First-principles data

V_S^{0} (site 2 of 4) in ordered W0.25Mo0.75STe in Cm, #8 (24-atom cell) was studied in r2SCAN+rVV10, where its average displacement of first-nearest-neighbor atoms away from the defect site equals -0.009 Å and its maximum change in position of a host atom equals 0.081 Å.
Within r2SCAN meta-GGA, a neutral Si vacancy in Ni3Si in I4/mmm (32-atom cell) is found to have an average displacement of first-nearest-neighbor atoms away from the defect site of -0.005 Å and a maximum change in position of a host atom of 0.080 Å.
Within r2SCAN meta-GGA, V_Zn^{0} (site 1 of 6) in MgZn6O7 in R3m, #160 (42-atom cell) is found to have an average displacement of first-nearest-neighbor atoms away from the defect site of 0.227 Å and a maximum change in position of a host atom of 0.247 Å.
Within r2SCAN meta-GGA, a neutral Yb vacancy in Yb2RuH6 in Fm-3m (36-atom cell) is found to have an average displacement of first-nearest-neighbor atoms away from the defect site of 0.138 Å and a maximum change in position of a host atom of 0.142 Å.